Simulation summary

Q: What does r2SCAN+rVV10 give for a surface Ti atom (bonded to 5 O, and to O of the adsorbate; 0.7 Å below the adsorbate-free surface's top heavy atom) beside intact adsorbed acetone on bare anatase-phase TiO$_2$ (101) substrate (θ = 0.86 nm⁻²)?
A: The shortest bond length Ti-O is 1.82 Å, the longest bond length Ti-O is 2.07 Å and the bond length Ti-O (to the adsorbate) is 2.16 Å.